Task: estimate the DFT-PBEsol result for O at the Σ11 (113)[1-10] symmetric tilt grain boundary in fcc Ir (1.17 solute atoms per nm²) (remark: the same calculation in r2SCAN missed its lab check).
Answer: segregation energy from its most stable site in bulk Ir (negative if bound) (most stable site) -0.71 eV